With r2SCAN, we obtain for chalcopyrite zinc tin arsenide in #122 (+0.75% biaxial strain parallel to (001)) an energy relative to the unstrained cell of 0.784 meV/atom and a mean in-plane stress, positive in tension of 0.700 GPa.
With r2SCAN, we obtain for intermetallic ScPd2Ga4 in #166 (+2% strain applied along the [11-20] axis) a density of states within about 0.2 eV of the Fermi level of 0.316 states/eV per atom, an energy relative to the unstrained cell of 2.266 meV/atom and a uniaxial stress, positive in tension of 2.190 GPa.